Computed values

According to PET-OMat-S (machine-learned potential), ZnMnSn (P4/nmm) (on the lattice of MgMnSn) (remark: without LO-TO splitting) has a highest zone-center phonon frequency of 176 cm⁻¹.